VSiTe (P4/nmm) by r2SCAN+rVV10 -> N(EF) with SOC 0.63 per eV per atom
Pd₄Pt₃Sn (C2/m) by r2SCAN -> N(EF) with SOC 0.87 per eV per atom
Cs3ZnSn4 (Pmmn) by r2SCAN -> N(EF) with SOC 0.33 per eV per atom
Au₈Zn₂Ge (Cm) by r2SCAN -> N(EF) with SOC 0.26 per eV per atom
CrSbS2 (R-3m) by r2SCAN -> N(EF) with SOC 0.15 per eV per atom
Ca₂Cu₄SnGe₃ (P-4m2) by r2SCAN -> N(EF) with SOC 0.35 per eV per atom
Hf₂Ni₂Pt (P4/mbm) by r2SCAN -> N(EF) with SOC 0.73 per eV per atom, SOC-corrected cohesive energy 6.02 eV per atom
La2Au6Sn (P-3m1) by r2SCAN -> N(EF) with SOC 0.43 per eV per atom
Ag₃Au₅ (Cmmm) by r2SCAN -> N(EF) with SOC 0.25 per eV per atom
Ag₃Au₂Ga (Pmm2) by r2SCAN -> N(EF) with SOC 0.25 per eV per atom
Mg₃Ir₂Si₃ (Pnma) by r2SCAN -> N(EF) with SOC 0.25 per eV per atom, SOC-corrected cohesive energy 4.51 eV per atom
Ba₂Ca₂BiSbN (I4mm) by r2SCAN+rVV10 -> N(EF) with SOC 0.53 per eV per atom
MgPt3O8 (R-3m) by r2SCAN+rVV10 -> N(EF) with SOC 0.12 per eV per atom, SOC-corrected cohesive energy 4.35 eV per atom
ZnGa₂Sn (Cmcm) by r2SCAN -> N(EF) with SOC 0.31 per eV per atom
Cr₂Ir (Fd-3m) by r2SCAN -> N(EF) with SOC 0.67 per eV per atom, SOC-corrected cohesive energy 4.40 eV per atom
Li2PaPt2 (R-3m) by r2SCAN -> N(EF) with SOC 0.65 per eV per atom